Ni10Au2In3Co [Pmmm, no. 47]
functional: r²SCAN
formation energy per atom: 0.03 eV atom⁻¹